First-principles data

With HSE06, we obtain for an AlInO3(10-11) slab (P63/mmc) (half a plane of In termination above 2 O, from the bulk band edges) an ionisation energy of 6.47 eV.